First-principles data

When SnSiO4 (Pbcn) is calculated with r²SCAN+rVV10, the net magnetization is 0.0 μB per atom.

We ran DFT-r2SCAN on silver indium sulfide (Pna21) and found that its net magnetization is 0.0 μB per atom.